1. shorted MIM capacitor with a wurtzite Al$_{0.67}$Sc$_{0.33}$N(0001) dielectric and Al(111) electrodes, 12-cation-layer monodomain film, zigzag-chain ordering of the minority cation, abrupt interfaces, face-centered cubic aluminum strained to match: PBEsol on r2SCAN+rVV10 geometries (remark: the same calculation in HSE06 missed its lab check; an electrode reconstructed) E$_{C}$ − E$_{F}$ at the interface that the polarisation points away from 0.69 eV, electron barrier Φ$_{e}$ at the interface with positive bound polarization charge 0.86 eV, p-type Schottky barrier with polarisation pointing away from the interface 2.15 eV, p-type SBH (polarization into the interface) 1.98 eV
2. aqueous dissociation ([Cu(NH$_{2}$OH)(H$_{2}$O)$_{5}$]^2+ = [Cu(NH$_{2}$OH)(OH)(H$_{2}$O)$_{3}$]^+ + H$_{2}$O + H^+), ligand, in any protonation state: hydroxylamine: ωB97M-V/SMD//B3LYP-D4 with no outer waters and a literature proton hydration energy (remark: this method missed its lab check; the method's mean absolute error on like measurements is 4.1 log units) acid dissociation exponent at 25 °C 2.4, standard molar Gibbs energy of reaction at 25 °C 13.6 kJ/mol
3. ordered Hf$_{0.5}$Zr$_{0.5}$O$_{2}$ (Pc, monoclinic), Sc$_{\mathrm{Hf}}$-H$_{\mathrm{i}}$ associate, polar orthorhombic phase, Hf and Zr in alternate (001) planes, charge -2, C1 symmetry, local vibrational mode: the 3rd highest of 3: RPBE at r2SCAN's lattice ω$_{harm}$ 1048 1/cm
4. a-HfO$_{2}$ with an OH site density of 6.7 sites/nm², tetrakis(dimethylamido)hafnium adsorbed on a full inhibitor layer of trimethoxy(propyl)silane (bound by Si(nPr)(OMe)3 + H* → SiC5H13O2* + CH4O; 2.5 per nm²), less one molecule per cell,, surface cell area 1.19 nm², p = 10 Pa: transition-state theory on ωB97M-V//r2SCAN+rVV10 (remark: not checked against measurements; one patch of a glass that a learned potential made; with estimated vibrations) log₁₀ of the equilibrium fractional surface coverage of the undissociated molecule at 250 °C, reactions excluded -6.0
5. H–P pair (neutral atoms, isolated), lowest state found, classical two-body scattering using the repulsive portion of V(R), COM collision energy: scalar-relativistic r2SCAN (remark: not checked against measurements) momentum-transfer cross section at 100 eV 0.729 Å², momentum-transfer cross section at 300 eV 0.268 Å², momentum-transfer cross section at 1000 eV 0.0736 Å², momentum-transfer cross section at 3000 eV 0.0186 Å²
6. Ru(10$\bar{1}$1)-adsorbed SiH$_{2}$N(C(CH$_{3}$)(NCH$_{3}$))(CH$_{3}$): RPBE//rev-vdW-DF2 (remark: the same calculation in rev-vdW-DF2 missed its lab check; some starts fell apart, so it may be short-lived) formation energy relative to CH$_{4}$(g), NH$_{3}$(g), SiH$_{4}$(g) and H$_{2}$(g) 3.50 eV
7. unsupported MgO(110) film (NaCl structure, Fm-3m, 10 cation layers), (2×2) surface cell of 50 Å², 1 NH$_{3}$ adsorbed per side: r2SCAN+rVV10 (remark: not checked against measurements; sensitive to the arrangement of H; the k-mesh can miss a band edge) ionisation energy (mean of both faces) 4.85 eV, electron affinity averaged over both surfaces 1.79 eV, calculated band gap E$_{g}$ (counting any surface states) 3.06 eV
8. gaseous Re(OMe), name: methoxorhenium: B2GP-PLYP-D3(BJ)//ωB97X-D3(BJ) (remark: not checked against measurements) vertical ionization energy 7.33 eV, adiabatic ionization potential 7.26 eV, VEA 0.57 eV, adiabatic electron affinity 0.84 eV, anion VDE 1.07 eV
9. amorphous 1:2:1 indium-gallium-zinc oxide, Ga atom (bonded to 4 O; 3.62 Å from the defect) at an O vacancy (charge 0; the missing O was bonded to 1 In, 1 Ga and 1 Zn; nearest metals Ga at 1.6 Å, Zn at 1.8 Å, In at 2.0 Å, Zn at 3.4 Å and Ga at 3.5 Å): DFT-r2SCAN (remark: such values missed their lab check; a learned potential made the glass) ⁷¹Ga QCC (C_Q) 19.2 MHz, quadrupolar asymmetry parameter η$_{Q}$ 0.47
10. oxidation of the Ge–Si bond in the SiGe cluster model GeH$_{2}$(SiH$_{3}$)-SiH$_{3}$ by HO$_{2}$⁻ in water, 3 more waters included explicitly, 1 mol dm⁻³ etchant, oxidation proceeds stepwise: DLPNO-CCSD(T)/CBS//B3LYP-D4 plus ωB97M-V/SMD solvation (remark: this method missed its lab check; the change with temperature is unreliable; ωB97M-V's barriers for Ge and SiGe are far above those from measured etch rates) log10 of the per-bond transition state theory rate in s⁻¹ at 80 °C in 1 M etchant 5.8
11. adsorbed Bi atom (Bi_ad) on free-standing monolayer 1T-ZrS$_{2}$: DFT-HSE06 (remark: not checked against measurements) E^f[X^0] with μ_Bi fixed at bulk elemental Bi 1.87 eV
12. reaction Ti(N(CH3)2)* + H* → Ti* + HN(CH3)2* on Si/Ti-terminated C54-TiSi2(131) (axes a < b < c): optB88-vdW//rev-vdW-DF2 (remark: the same calculation in rev-vdW-DF2 missed its lab check) activation barrier with respect to the separately adsorbed reactants 1.35 eV